First-principles data

When ScFeSi (space group P4/nmm, #129) is calculated with PET-OMat-S (machine-learned potential), the softest optical mode frequency at q = 0 (negative if unstable) is 165.8 cm-1. We ran DFT (PBEsol) on InSnBr3 (space group R-3) and found that its softest optical mode frequency at q = 0 (negative if unstable) is 23.07 cm-1.